DFT results

In2 Pb1 S4(1 0 0) surface (Pnma, #62), terminated by Pb over S; r2SCAN; outer atoms move out from slab middle (Pb): 0.34 Å
AgSiF5 (C2/c), (010) surface, ending in 2 F over Ag; r2SCAN; outer atoms move out from slab middle (F): -0.04 Å
O11 Sr1 Ta4(10-12) surface (P6322, #182), terminated by O over Ta2O, O and 5 O; r2SCAN; outer atoms move out from slab middle (O): -0.11 Å
C1 Ge3 Ho5(10-11) surface (P63/mcm, #193), terminated by a half layer of C over Ho; r2SCAN; outer atoms move out from slab middle (C): -1.66 Å
DySI (Pmmn), (001) surface, ending in I over Dy; r2SCAN+rVV10; outer atoms move out from slab middle (I): 0.02 Å
Ba3 In1 P3(1 0 0) surface (Pnma, #62), terminated by P over Ba; r2SCAN+rVV10; outer atoms move out from slab middle (P): -0.07 Å
bcc Nb(1 1 0) surface, terminated by Nb over Nb; r2SCAN; outer atoms move out from slab middle (Nb): -0.10 Å
Ir3 Sc4 Zn1(10-11) surface (R-3m, #166), terminated by a half layer of Zn over Sc; r2SCAN; outer atoms move out from slab middle (Zn): 0.02 Å
Ba2 Cu1 O3(1 0 1) surface (Immm, #71), terminated by Ba over O; r2SCAN (remark: The ionisation energy lies outside the usual range, so it may be wrong); outer atoms move out from slab middle (Ba): -0.17 Å
F6 K1 Na1 Th1(0001) surface (P-3, #147), terminated by K over 3 F; r2SCAN; outer atoms move out from slab middle (K): -0.14 Å
Cl12 Co1 Sc7(10-10) surface (R-3, #148), terminated by Cl over Cl, a half layer of Sc2Cl2, ScCl, Cl, ScCl and CoSc; r2SCAN; outer atoms move out from slab middle (Cl): -0.07 Å
Hf1 Mg1 O3(01-12) surface (R-3, #148), terminated by 2 O over MgHf; r2SCAN; outer atoms move out from slab middle (O): -0.07 Å
ottemannite Sn2S3 (Pnma), (100) surface, ending in Sn (out of SnS) over S (out of SnS), S, Sn (out of SnS), S (out of SnS) and SnS; r2SCAN+rVV10; outer atoms move out from slab middle (Sn): -0.01 Å
LiN3 (C2/m), (11-1) surface, ending in N over LiN; r2SCAN; outer atoms move out from slab middle (N): -0.12 Å
BaRe2O8·H2O(0 1 0) surface (P-1, #2), terminated by a half layer of O2H4 over O; r2SCAN; outer atoms move out from slab middle (O): 0.38 Å
O2 Te1 U2(0 0 1) surface (I4/mmm, #139), terminated by a half layer of Te over U; r2SCAN; outer atoms move out from slab middle (Te): -0.21 Å
Cl1 O3 Pb1 V1(0 0 1) surface (Pnma, #62), terminated by O over PbO2; r2SCAN+rVV10; outer atoms move out from slab middle (O): 0.04 Å
La1 O3 Pt1(0 1 0) surface (Pbcm, #57), terminated by LaO2 over Pt; r2SCAN; outer atoms move out from slab middle (La): -0.33 Å; outer atoms move out from slab middle (O): 0.02 Å
ordered Ba1.5Ca0.5Sn(0 1 1) surface (Ibam, #72), terminated by Sn over Ba; r2SCAN; outer atoms move out from slab middle (Sn): -0.33 Å
La1 Mg3 Zn2(8 0 -1) surface (C2/m, #12), terminated by LaMgZn over Mg4Zn2; r2SCAN; outer atoms move out from slab middle (Mg): -0.13 Å; outer atoms move out from slab middle (Zn): -0.30 Å; outer atoms move out from slab middle (La): -0.37 Å
Ge3 La4(1 0 0) surface (I-43d, #220), terminated by a half layer of Ge over 2 La; r2SCAN; outer atoms move out from slab middle (Ge): -1.50 Å
Fe1 Pd3 Pt4(1 1 4) surface (I4/mmm, #139), terminated by Fe1 Pd3 Pt4 over Fe1 Pd3 Pt4; r2SCAN; outer atoms move out from slab middle (Pt): -0.03 Å; outer atoms move out from slab middle (Pd): 0.02 Å; outer atoms move out from slab middle (Fe): -0.12 Å
Er1 Ge2 Ir1(1 0 0) surface (Immm, #71), terminated by Er1 Ge2 Ir1 over Er1 Ge2 Ir1; r2SCAN; outer atoms move out from slab middle (Ir): -0.12 Å; outer atoms move out from slab middle (Ge): 0.22 Å
Ge1 Te3 V1(1 0 1) surface (P-1, #2), terminated by Te over Ge; r2SCAN+rVV10; outer atoms move out from slab middle (Te): -0.11 Å